Formula, Symmetry, Method, Mean energy for a set of vacant lattice sites [eV]
Pd3Al, I4/mmm, r2SCAN, 0.72